Computed values

We ran r2SCAN+U+rVV10 on the (010) face of Li2Mo2O7 in P-1 and found that its surface energy per unit area is 0.49 J m⁻².
We ran r2SCAN+rVV10 on the (11-22) face of Ga5O6N in P63mc (remark: may be polar) and found that its surface energy per unit area is 1.45 J m⁻².
When the (01-11) surface of CaLaLuO2F4 in P3m1 is calculated with r2SCAN meta-GGA, the surface energy per unit area is 0.61 J m⁻².
We ran r2SCAN+U+rVV10 on the (100) surface of CuTcO4 in Pna21 (remark: perhaps lowered by a distortion) and found that its surface energy per unit area is 0.34 J m⁻².
We ran r2SCAN meta-GGA on the (10-1) face of SnSiO3 in P21/c and found that its surface energy per unit area is 0.50 J m⁻².
We ran r2SCAN meta-GGA on the (11-21) face of LuNi2Al3 in P6/mmm (spin-unpolarized) and found that its surface energy per unit area is 1.75 J m⁻².
When the (20-1) face of NiTe3 in C2/m (spin-unpolarized) is calculated with r2SCAN+rVV10, the surface energy per unit area is 0.34 J m⁻².
When the (001) face of Sc2Ti19Al39 in Pmmm is calculated with r2SCAN meta-GGA, the surface energy per unit area is 1.43 J m⁻².
When the (011) surface of Ba7Sr6Hg(O2)14 in P-1 is calculated with r2SCAN meta-GGA (remark: may be polar), the surface energy per unit area is 0.55 J m⁻².
We ran r2SCAN+rVV10 on the (010) surface of Al2TeSe2 in Cc and found that its surface energy per unit area is 0.45 J m⁻².
We ran r2SCAN meta-GGA on the (10-11) surface of CuPt-ordered GaAlAs2 in R3m (remark: may be polar) and found that its surface energy per unit area is 1.00 J m⁻².
We ran r2SCAN meta-GGA on the (011) face of Zr36Ni11BiN12 in Pmm2 (spin-unpolarized) and found that its surface energy per unit area is 1.88 J m⁻².